Calculated properties

BaGeN2 [Cmce, orthorhombic] by an optimally tuned hybrid with spin-orbit coupling → calculated band gap Eg 3.61 eV